Simulation summary

At the PET-MAD-S 1.6 (machine-learned potential) level, SrAl$_2$S$_4$ (space group I422, No. 97) shows a VRH shear modulus G of 25.78 GPa, an isotropic Young's modulus in the Voigt–Reuss–Hill (VRH) scheme of 63.81 GPa, a c$_{11}$ of 62.05 GPa, a c$_{12}$ of 24.76 GPa, a c$_{13}$ of 18.88 GPa and a c$_{33}$ of 129.6 GPa.
According to DFT (PBEsol), Be2Cd2S3Te (space group R3m) has a lowest zone-center optical phonon frequency (negative if imaginary) of 34.28 cm-1.
According to r2SCAN meta-GGA, LuSc3Ti2Co6 (space group Cm) (remark: doubtful) has a density of electronic states g(E) within roughly 0.4 eV on either side of the Fermi level of 0.400 states/eV per atom, an electron spin polarization in an energy window around E$_F$ of 38.95 %, a maximum local spin moment of 1.241 μ_B and a mixing enthalpy with respect to Cmmm Sc$_2$TiCo$_3$ and Cmmm Lu$_2$TiCo$_3$ of 5.590 meV per atom.
At the rVV10 level, 2H-VTe2 (space group P63/mmc) (on the lattice of MoTe2) shows a density of electronic states g(E) within roughly 0.2 eV on either side of the Fermi level of 0.245 states/eV per atom, an electron spin polarization in an energy window around E$_F$ of -2.94 % and a maximum local spin moment of 1.019 μ_B.
According to rVV10, Hf$_2$Ti$_2$SSe$_7$ (space group P3m1, No. 156) (+1% biaxial strain in the (0001) plane) has a density of electronic states g(E) within roughly 0.4 eV on either side of the Fermi level of 0.318 states/eV per atom, an E$_{strain}$ of 1.785 meV per atom and a mean in-plane stress σ$_∥$ (positive = tensile) of 1.189 GPa.
According to HSE06+D3(BJ), TlGaSSe (space group R3m) has a cell volume per atom of 24.5 A^3/atom.
At the r2SCAN meta-GGA level, InAl$_2$P$_2$As (space group I-4m2, No. 119) shows a calculated band gap of 1.84 eV.
According to HSE06 hybrid DFT, V6IrGe (space group Pm-3) has a cell volume per atom of 13.2 A^3/atom.
At the PET-OMat-S (machine-learned potential) level, Li$_9$NSe$_3$ (space group Pm-3m, No. 221) (on the lattice of Li9NS3) (remark: without LO-TO splitting) shows a top zone-centre optical mode of 608 cm-1.
At the DFT (PBEsol) level, Fe$_4$CoSn (space group P4/mmm, No. 123) shows a cell volume per atom of 12.2 A^3/atom.
According to HSE06 hybrid DFT, Mg2Zn2SeTe3 (space group P-4m2) (on the lattice of Cd2Zn2SeTe3) has a lowest zone-center optical phonon frequency (negative if imaginary) of 45.83 cm-1.
According to DFT-LDA, MgCdZn$_2$Se$_4$ (space group Amm2, No. 38) has a cell volume per atom of 24.4 A^3/atom.
At the r2SCAN meta-GGA level, In$_3$GaP$_3$Sb (space group Pm, No. 6) shows a cell volume per atom of 26.5 A^3/atom.
According to r2SCAN+SOC, Hf$_4$CoP (space group I422, No. 97) has a density of electronic states g(E) within roughly 0.2 eV on either side of the Fermi level of 0.869 states/eV per atom.
According to r2SCAN meta-GGA, Sc$_2$SbSe (space group R3m, No. 160) has a ρ$_{ph}$(300 K) in the ab plane of 62.49 μΩ cm, a c-axis electron-phonon resistivity at 300 K of 158.5 μΩ cm, an electron-phonon coupling constant λ of 0.596 and an average distance an electron travels between collisions at 300 K of 2.909 nm.
According to DFT (PBEsol), In$_8$N$_5$P$_3$ (space group P3m1, No. 156) (remark: without LO-TO splitting) has a top zone-centre optical mode of 528 cm-1.
At the LC-ωPBE level, Ti$_4$Pt$_4$Sn$_3$Si (space group Pmm2, No. 25) (on the lattice of Ti4Pt4Ge3Si) shows a calculated band gap of 5.76 eV.
According to DD-RSH-CAM+SOC, Cs$_2$AgRhCl$_6$ (space group P-3m1, No. 164) (-2% biaxial strain in the (10-10) plane) has a calculated minimum direct band gap of 4.980 eV.
At the SevenNet-0 (machine-learned potential) level, Ba$_2$SrB$_2$O$_6$ (space group C2/m, No. 12) shows a K$_0$ of 67 GPa.
According to revTPSS, CaIrRuSn$_2$ (space group I-4m2, No. 119) has a formation energy per atom of -0.31 eV per atom.
At the WC level, Ti$_2$Au$_2$CuZnAl$_2$ (space group P-4m2, No. 115) (remark: doubtful: it includes the strain energy of another functional's geometry) shows a formation energy per atom of -0.37 eV per atom.
According to optB88-vdW, RbAuH$_2$I$_4$ (space group I222, No. 23) has a lowest zone-center optical phonon frequency (negative if imaginary) of -39.42 cm-1.
According to DFT (PBEsol), SnGe8Si3 (space group P3m1) has a VRH shear modulus G of 44.46 GPa, an isotropic Young's modulus in the Voigt–Reuss–Hill (VRH) scheme of 109.9 GPa, a c$_{11}$ of 131.6 GPa, a c$_{12}$ of 42.85 GPa, a c$_{13}$ of 28.87 GPa and a c$_{33}$ of 158.9 GPa.
At the r2SCAN meta-GGA level, Sc4SbTe4 (space group C2/m) (-2% uniaxial strain along [001]) shows a calculated band gap of 0.00 eV.